Simulation summary

crystal & space group & system & method & remark & result \\
\hline
W2Ag2CuAl3 & P4mm & - & OFR2 & - & theoretical band gap 0.00 eV \\
Ba2OTe & No. 129 & - & GGA-PBEsol & - & hole eff. mass (directional harmonic avg.) 0.675 m0 \\
MoRuCo & P63/mmc & - & RPA@r2SCAN & - & E_f 0.05 eV per atom \\
CoSe & - & sheet & PBEsol+DMFT & - & maximum dynamically screened moment of a d shell in the paramagnetic state 0.322 μB; largest instantaneous d-electron local moment 1.525 μB; quasiparticle mass enhancement factor m*/mb 1.604 \\
Mg3ZnSe2S2 & No. 6 & superlattice, 2/2 stacking & HSE06 & - & S–neighbour distance averaged over the 4 closest atoms 2.437 angstrom; Se–neighbour distance averaged over the 4 closest atoms 2.536 angstrom \\
Sr2In2Sn3 & C2/m & - & rMS-RPBEl & - & average DOS within approximately ±0.4 eV of the Fermi level 0.400 states/eV per atom \\
BaLaNO & No. 160 & - & HSE06 & - & theoretical band gap 1.94 eV \\
CrB-type YGe & No. 63 & - & r2SCAN-L & doubtful: it includes the strain energy of another functional's geometry & E_f -0.92 eV per atom \\
Zr2CuRh & Cmmm & 1 + 1 superlattice & r²SCAN & doubtful: it includes the strain energy of another functional's geometry & E_f -0.46 eV per atom \\
HfZr3Ti3In & No. 156 & superlattice, 2/2 stacking & HSE06 & - & theoretical band gap 0.00 eV \\
Y2ZnAl & No. 123 & - & r²SCAN & - & V/N 23.0 Å³/atom \\
PdCd4Au2 & No. 115 & - & PET-MAD-S 1.6 (machine-learned potential) & - & E_f -0.20 eV per atom \\